First-principles data

We ran HSEsol on Ta3TiMo2Pt2 intermetallic in I4mm, no. 107 (remark: doubtful: the cell and its end members may not have kept one structure) and found that its energy of mixing ΔE_mix (reference states: Ti2MoPt and Ta2MoPt, both in space group P4/mmm) is -13.23 meV per atom. We ran DFT (PBEsol) on a sulfur atom occupying a nitrogen lattice site in Br3 Fe1 H4 N1 in P6_3, no. 173 (1/4 substitution) and found that its density of states within about 0.4 eV of the Fermi energy is 0.191 states/eV per atom, its spin polarisation in the vicinity of the Fermi level is -99.83 %, its net magnetic moment of the simulation cell (spin only) is 15 μB and its maximum atom-resolved spin moment is 3.339 μB. When a manganese atom occupying a titanium lattice site in chromium titanium tantalum carbide Cr2TiTa2C5 in R3m, no. 160 (1/4 substitution) is calculated with MS-PBEl (remark: not the ground state), the density of states within about 0.4 eV of the Fermi energy is 0.333 states/eV per atom, the spin polarisation in the vicinity of the Fermi level is 27.77 %, the net magnetic moment of the simulation cell (spin only) is 20.25 μB and the maximum atom-resolved spin moment is 2.750 μB. We ran HSE06 hybrid DFT on Te substituting for Se in La5CSe4 in I4 (1 in 12) and found that its substitution energy E_sub is 1.04 eV. When a neutral Ag vacancy (13-fold site) in Ag2Sn in P-62m (27-atom cell) is calculated with DFT (PBEsol), the density of states within about 0.4 eV of the Fermi energy is 0.314 states/eV per atom. When Pb substituting for Sn in Cu2CdSnS2Se2 in Fmm2 (1 in 4) is calculated with optB86b-vdW, the calculated widest band gap in the vicinity of the Fermi level is 0.347 eV and the calculated highest occupied to lowest unoccupied eigenvalue gap is 0.000 eV. When a neutral gallium-on-selenium antisite defect in a sheet of gallium selenide GaSe (calculated in a cell of 36 atoms) is calculated with DFT-LDA, the net magnetic moment of the simulation cell (spin only) is 1 μB and the maximum atom-resolved spin moment is 0.264 μB. We ran optPBE-vdW on a neutral nitrogen vacancy defect (next to 1 Al and 5 Sc) in scandium indium aluminum nitride Sc4In3AlN8 in Pm, no. 6 (32-atom supercell, elemental reference states) (remark: doubtful: it includes the strain energy of another functional's geometry) and found that its formation energy is 4.25 eV. When double perovskite La2NiRuO6 is calculated with HSE06 hybrid DFT, the formation energy from the elements is -2.46 eV per atom. When a (10-11) film of Sr4In2Ga (about 14 Å thick (on the ordered crystal's own axes), with Ba for the outermost Sr) is calculated with DFT (PBEsol), the calculated energy gap is 0.00 eV. When a neutral V-on-Ti antisite in VTiTaO6 in P42nm (36-atom cell) is calculated with r2SCAN meta-GGA, the net magnetic moment of the simulation cell (spin only) is 9 μB and the maximum atom-resolved spin moment is 1.555 μB. When LaZr2Sn intermetallic in Cmcm, no. 63 is calculated with DFT (PBEsol) (remark: without LO-TO splitting), the highest Γ-point phonon frequency is 203 cm^-1. We ran r2SCAN+D3(BJ) on a neutral hafnium vacancy defect (site 2 of 3) in Hf3 S6 Se2 Zr1 in P3m1, no. 156 (calculated in a cell of 48 atoms) and found that its calculated widest band gap in the vicinity of the Fermi level is 0.843 eV and its calculated highest occupied to lowest unoccupied eigenvalue gap is 0.843 eV. We ran SevenNet-l3i5 (machine-learned potential) on Ag1 Br5 Cl1 Cs2 Cu1 in I4mm, no. 107 and found that its arithmetic mean of the Voigt and Reuss shear moduli is 6.16 GPa, its modulus of elasticity (Hill average) is 16.07 GPa, its maximum phonon frequency at Γ (simulation cell) is 261.4 cm^-1, its energy of mixing ΔE_mix (reference states: Cs2AgCuBr6 and Cs2AgCuCl6, both in space group I4/mmm) is 0.628 meV per atom, its Voigt-Reuss-Hill Poisson ratio ν_VRH is 0.303 and its longitudinal sound velocity vl (polycrystalline) is 2.241 km s⁻¹. When Mn4CoPd2Ni intermetallic in I4/mmm, no. 139 is calculated with HSE06 hybrid DFT, the magnetic moment is 2.38 μB/atom. When a (001)-oriented As2 In1 Pd7 Sb2 surface in C2/m, no. 12 (15.1 Å thick layer) is calculated with PET-OMAD-S (machine-learned potential), the surface energy γ is 1.18 J/m^2.